Simulation summary

monoclinic HfO2, fluorine interstitial (F_i), q = -1 by DFT (r2SCAN) => distance from F to O (the 2nd nearest O) 2.32 Å, stretching force constant between F and O (the 2nd nearest O) 5.8 eV/Å², distance from F to O (the 3rd nearest O) 2.39 Å, stretching force constant between F and O (the 3rd nearest O) 4.6 eV/Å², distance from F to O (the 4th nearest O) 2.43 Å, stretching force constant between F and O (the 4th nearest O) 4.1 eV/Å²